Computed values

non-crystalline InGaZnO4 formed by cooling at 270 kelvin per picosecond, 12 O atoms (those within 4 Å of the defect) at interstitial H (charge -1; as H on metal; nearest metals Zn at 1.7 Å, In at 1.8 Å, Ga at 2.5 Å, Zn at 3.3 Å and Zn at 3.3 Å) by DFT-r2SCAN (remark: not checked against measurements; a learned potential made the glass; usually not the lowest form at this charge; without the cell's charged background, about 0.2 eV higher per unit of positive charge) -> mean initial-state O 1s core-level shift (CLS) in binding energy vs. the same atoms without the defect 0.06 eV